r2SCAN run on Mg7Zn2In2 (C2/m, monoclinic) finished: energy of formation = -0.05 eV per atom
r2SCAN run on K5Hf2F13 (C2/m, monoclinic) finished: energy of formation = -3.64 eV per atom